compound; symmetry; method; magnetic moment [Bohr magnetons per atom]
Bi2Ta3S6; P63/mcm; r2SCAN; 0.00